Simulation summary

crystal, space group, method, remark, result, experimental value
tetragonal Ni6SnSe2, "I4mm, #107", r2SCAN, -, average Bader volume of Ni 11.5 Å³; average Bader volume of Sn 14.8 Å³; average Bader volume of Se 20.5 Å³, -
monoclinic La2Ag2Ga3, "C2/m, #12", r2SCAN, "metallic, and in good metals electrons carry most of the heat", bulk-to-shear modulus ratio 2.32; longitudinal elastic wave velocity (vl) 3.74 km/s; sound velocity vT (shear mode) 1.96 km/s; mean sound speed 2.19 km/s; ΘD 231 K; κ_min 0.54 W/mK, -
triclinic Sn2H3CPO3Cl2, "P-1, #2", r2SCAN+rVV10 shifted to the HSE06 gap, -, "photon energy at which the direct absorption coefficient reaches 1 μm⁻¹ 4.46 eV; computed E_onset − Eg 0.18 eV; photon energy at which the direct absorption coefficient reaches 10 μm⁻¹ 4.46 eV; linear absorption coefficient (direct transitions, 589 nm) 0.00 per μm; ideal solar cell efficiency for a 0.5 μm thick absorber with direct absorption only 0.0 %", -
tetragonal Sr2MnNbO6, "I4/m, #87", r2SCAN+U, -, splitting between the top valence band and the next same-spin band 1.72 eV, -
CoIn3, P42/mnm, r2SCAN, -, color coordinate L* 78; a* value 1; yellowness (b*) -7; C* (CIELAB color) 7, -
triclinic Li2VP2O7, "P-1, #2", r2SCAN+U shifted to the HSE06 gap, -, "refractive index n at 30° from [010] (λ = 589 nm) 1.64; refractive index at 589 nm for light polarized at 16° to a 1.65; refractive index (589 nm, 55° from c) 1.65", -
rhombohedral BaSn3, "R-3m, #166", r2SCAN, -, formation energy per atom -0.45 eV atom⁻¹, "BaSn3 (P63/mmc): formation enthalpy -194.6 kJ/mol, or -0.5042 eV/atom"
CeZr4S8, R-3m, HSE06, -, computed band-gap energy 0.00 eV, -
monoclinic ZnFeF5, "P21/c, #14", r2SCAN+U shifted to the HSE06 gap, -, "refractive index at 589 nm for light polarized nearly perpendicular to the ab plane 1.54; refractive index at 589 nm for light polarized at 8° to a 1.57; n (E ∥ b, λ = 589 nm) 1.57", -
orthorhombic Ba3Ag3Ga8, "Immm, #71", r2SCAN, -, average Bader volume of Ba 25.4 Å³; average Bader volume of Ag 23.5 Å³; average Bader volume of Ga 21.8 Å³, -
monoclinic BaMnSiSe4, "P21/m, #11", HSE06, -, computed minimum vertical gap between the valence and conduction bands 2.49 eV, -
triclinic C38H32Cl4Si2, "P-1, #2", r2SCAN+rVV10, -, formation energy per atom -0.01 eV atom⁻¹, -